Cu (111), bare, reaction [C4H9S]* + CoCp(CO)2 → [C4H9S]Co(C5H5)(CO)* + CO (CoCp(CO)2 = dicarbonyl(cyclopentadienyl)cobalt) at a full inhibitor layer of butanethiol (bound by BuSH → C4H9S* + ½ H2; 6.1 per nm²), less one molecule per cell,, surface cell area 1.48 nm² by optB88-vdW//r2SCAN+rVV10 (remark: not checked against measurements; the top may be a constrained point on the way into the layer) → transition-state energy relative to the separated reactants 1.57 eV, activation barrier from the adsorbed state 2.22 eV
clean TiN(100), reaction [C2H5S]* + Ru(EtCp)2 → EtCp* + [C2H5S]Ru(EtCp) (Ru(EtCp)2 = bis(ethylcyclopentadienyl)ruthenium) at a full inhibitor layer of diethyl disulfide (bound by Et2S2 → 2 C2H5S*; 2.8 per nm²), less one molecule per cell,, surface cell area 1.78 nm² by optB88-vdW//r2SCAN+rVV10 (remark: not checked against measurements; from a constrained structure, not a true saddle; the constraint may raise the top) → transition-state energy relative to the separated reactants 1.66 eV, activation barrier from the adsorbed state 2.64 eV
amorphous Al2O3 (7.2 OH/nm²) after O-H* + RuCp2 → O-Ru(C5H5)* + CpH, reaction Ru(C5H5)* + H2 → RuH* + CpH, surface cell area 1.11 nm² by rev-vdW-DF2//r2SCAN+rVV10 (remark: not checked against measurements; a lower path may exist; one patch of a glass that a learned potential made; the slab has a lower form) → transition-state energy relative to the separated reactants 1.10 eV
bare Ru(0001), reaction Hf(NMe2)4 → Hf(NMe2)3* + NMe2* (Hf(NMe2)4 = tetrakis(dimethylamido)hafnium) at a full inhibitor layer of butyltrihydroxysilane (bound by Si(nBu)(OH)3 → SiC4H11O3* + ½ H2; 5.1 per nm²), less one molecule per cell,, 1.57 nm² cell by rev-vdW-DF2//r2SCAN+rVV10 (remark: not checked against measurements; from a constrained structure, not a true saddle; the reference layer relaxed to a lower form) → transition-state energy relative to the separated reactants 3.84 eV, activation barrier from the adsorbed state 4.37 eV, ΔE‡ shift of the TS level by the inhibitor (inhibited − uninhibited, best site on each) 6.40 eV